At the r2SCAN level, neutral V_Co (site 3 of 4) in manganese cobalt gallium silicide Mn4Co8GaSi3 (R-3m) (48-site supercell, all Δμ = 0 relative to the elemental phases) shows an energy of formation of 1.41 eV.
At the r2SCAN+SOC level, a neutral Al-on-Cu antisite in IrCu2Al9 (P4/mmm) (48-atom cell, from the pure elements) (remark: doubtful: it includes the strain energy of another functional's geometry) shows an energy of formation of 0.18 eV.